DFT results

CSi4 (space group I-4m2) by PBEsol => lowest optical phonon at the zone centre (negative if imaginary) 101.1 cm⁻¹
K2PbSnAs2 (space group P3m1) by HSE06 => calculated band gap 0.58 eV